Within spin-polarised G0W0 from r2SCAN (with PBEsol+U's spin-orbit coupling added), 2H-barium manganite in P6_3/mmc, No. 194 (start: r²SCAN) is found to have a r2SCAN+G0W0 band gap with SOC of 3.93 eV, an energy separation between spin-up and spin-down conduction band minima from single-shot GW on r2SCAN with SOC of 0.00 eV and a spin-orbit-corrected offset of the lowest empty d level above E_C in single-shot GW starting from r2SCAN of 0.00 eV.
Rh2CrFeO6 in R3, No. 146 (start: r²SCAN) was studied in spin-polarised G0W0 from r2SCAN (with PBEsol+U's spin-orbit coupling added), where its r2SCAN+G0W0 band gap with SOC equals 1.59 eV and its energy separation between spin-up and spin-down conduction band minima from single-shot GW on r2SCAN with SOC equals 0.45 eV.
VRh2CrO6 in R3, No. 146 (start: r²SCAN) was studied in spin-polarised G0W0 from r2SCAN (with PBEsol+U's spin-orbit coupling added), where its r2SCAN+G0W0 band gap with SOC equals 1.22 eV, its energy separation between spin-up and spin-down conduction band minima from single-shot GW on r2SCAN with SOC equals 0.20 eV and its spin-orbit-corrected offset of the lowest empty d level above E_C in single-shot GW starting from r2SCAN equals 0.00 eV.
Within spin-polarised G0W0 from r2SCAN (with PBEsol+U's spin-orbit coupling added), CrSrO2 in Cmcm, No. 63 (start: r²SCAN) is found to have a r2SCAN+G0W0 band gap with SOC of 2.22 eV, an energy separation between spin-up and spin-down conduction band minima from single-shot GW on r2SCAN with SOC of 0.00 eV and a spin-orbit-corrected offset of the lowest empty d level above E_C in single-shot GW starting from r2SCAN of 0.15 eV.
Within spin-polarised G0W0 from r2SCAN (with PBEsol+U's spin-orbit coupling added), O'3-sodium nickel oxide (start: r²SCAN) is found to have a r2SCAN+G0W0 band gap with SOC of 1.13 eV, an energy separation between spin-up and spin-down conduction band minima from single-shot GW on r2SCAN with SOC of 0.00 eV and a spin-orbit-corrected offset of the lowest empty d level above E_C in single-shot GW starting from r2SCAN of 0.00 eV.
Within spin-polarised G0W0 from r2SCAN (with PBEsol+U's spin-orbit coupling added), tetragonal iron chromite (start: r²SCAN) is found to have a r2SCAN+G0W0 band gap with SOC of 1.53 eV, an energy separation between spin-up and spin-down conduction band minima from single-shot GW on r2SCAN with SOC of 0.04 eV and a spin-orbit-corrected offset of the lowest empty d level above E_C in single-shot GW starting from r2SCAN of 0.00 eV.
Within spin-polarised G0W0 from r2SCAN (with PBE+U's spin-orbit coupling added), Rb2CaFeF6 in Immm (start: r²SCAN) is found to have a r2SCAN+G0W0 band gap with SOC of 4.92 eV, an energy separation between spin-up and spin-down conduction band minima from single-shot GW on r2SCAN with SOC of 0.18 eV and a spin-orbit-corrected offset of the lowest empty d level above E_C in single-shot GW starting from r2SCAN of 1.01 eV.
Within spin-polarised G0W0 from r2SCAN (with PBEsol+U's spin-orbit coupling added), FeTaO4 in I41md (start: r²SCAN) is found to have a r2SCAN+G0W0 band gap with SOC of 2.77 eV, an energy separation between spin-up and spin-down conduction band minima from single-shot GW on r2SCAN with SOC of 0.00 eV and a spin-orbit-corrected offset of the lowest empty d level above E_C in single-shot GW starting from r2SCAN of 0.00 eV.
MnHfB2O6 in R-3, No. 148 (start: r²SCAN) was studied in spin-polarised G0W0 from r2SCAN (with PBEsol+U's spin-orbit coupling added), where its r2SCAN+G0W0 band gap with SOC equals 6.34 eV, its energy separation between spin-up and spin-down conduction band minima from single-shot GW on r2SCAN with SOC equals 0.00 eV and its spin-orbit-corrected offset of the lowest empty d level above E_C in single-shot GW starting from r2SCAN equals 0.00 eV.
Within spin-polarised G0W0 from r2SCAN (with PBEsol+U's spin-orbit coupling added), chromium niobate in Cmmm, No. 65 (start: r²SCAN) is found to have a r2SCAN+G0W0 band gap with SOC of 1.44 eV, an energy separation between spin-up and spin-down conduction band minima from single-shot GW on r2SCAN with SOC of 0.00 eV and a spin-orbit-corrected offset of the lowest empty d level above E_C in single-shot GW starting from r2SCAN of 0.00 eV.
α-manganese dioxide (start: r²SCAN) was studied in spin-polarised G0W0 from r2SCAN (with PBE+U's spin-orbit coupling added), where its r2SCAN+G0W0 band gap with SOC equals 2.17 eV, its energy separation between spin-up and spin-down conduction band minima from single-shot GW on r2SCAN with SOC equals 0.00 eV and its spin-orbit-corrected offset of the lowest empty d level above E_C in single-shot GW starting from r2SCAN equals 0.00 eV.
ilmenite-type MnNiO3 (start: r²SCAN) was studied in spin-polarised G0W0 from r2SCAN (with PBEsol+U's spin-orbit coupling added), where its r2SCAN+G0W0 band gap with SOC equals 2.44 eV, its energy separation between spin-up and spin-down conduction band minima from single-shot GW on r2SCAN with SOC equals 0.08 eV and its spin-orbit-corrected offset of the lowest empty d level above E_C in single-shot GW starting from r2SCAN equals 0.00 eV.
perovskite CoMgH3 (start: r²SCAN) was studied in spin-polarised G0W0 from r2SCAN (with PBE+U's spin-orbit coupling added), where its r2SCAN+G0W0 band gap with SOC equals 1.71 eV, its energy separation between spin-up and spin-down conduction band minima from single-shot GW on r2SCAN with SOC equals 0.00 eV and its spin-orbit-corrected offset of the lowest empty d level above E_C in single-shot GW starting from r2SCAN equals 0.00 eV.